BaLaV2O5 (P4/mmm, #123) by MACE-MPA-0 (machine-learned potential) (remark: without LO-TO splitting) => highest zone-center phonon 392 cm-1
ScHfTaO6 (P42nm) by BEEF-vdW (remark: doubtful: it includes the strain energy of another functional's geometry) => formation energy -3.3 eV/atom
Cs2CaH2F2 (I4/mmm, #139), 1 GPa by PBEsol => lowest optical phonon at the zone centre (negative if imaginary) 53.12 cm⁻¹, mean electronic relative permittivity 2.956, long-wavelength refractive index (mean over directions) 1.719, birefringence (extraordinary less ordinary index) -0.015
CaRh3GaGe (P-6m2, #187) by optB88-vdW => volume 17 Å³/atom
Fe4Al3 (I4/mmm) by r2SCAN => lowest optical phonon at the zone centre (negative if imaginary) 136.9 cm⁻¹
Ba2ZrTaO6 (P4/mmm) by MACE-MPA-0 (machine-learned potential) => shear modulus (Hill average) 75.39 GPa, Young's modulus (Hill average) 193.6 GPa, elastic constant C11 244.9 GPa, elastic constant C12 112.8 GPa, elastic constant C13 88.05 GPa, elastic constant C33 275.5 GPa
Al4NPSb2 (Pm) by MACE-MPA-0 (machine-learned potential) => lowest optical phonon at the zone centre (negative if imaginary) 62.08 cm⁻¹
Ba2TeCl2 (P-3m1, #164) by r2SCAN => density 4.212 g/cm³, mean distance to the nearest neighbour 3.221 Å, lattice constant a 5.077 Å, lattice constant c 8.358 Å, mean distance from the Ba site to its 7 nearest neighbours 3.327 Å
CoNiZnGe (I-4m2, #119) by PBEsol => volume 12 Å³/atom
arsenopyrite (iron arsenic sulfide), 3 GPa by PBEsol (remark: without LO-TO splitting) => highest zone-center phonon 484 cm-1
CoPt3 (C2/m, #12), under biaxial strain of +1.2% in the (001) plane by r2SCAN (remark: without LO-TO splitting) => highest zone-center phonon 203 cm-1
Cs2VF4 (I4/mmm) by LDA+U => magnetic moment 0.0 μB/atom